Calculated properties

Mn5Ge3 (P63/mcm, #193), for T = 600 K
functional: r²SCAN
cubic force at classical thermal amplitudes (% of harmonic): 24
Γ_4ph as a percentage of Γ_total for heat-carrying phonons: 19
wave-like tunneling share of κL in percent: 21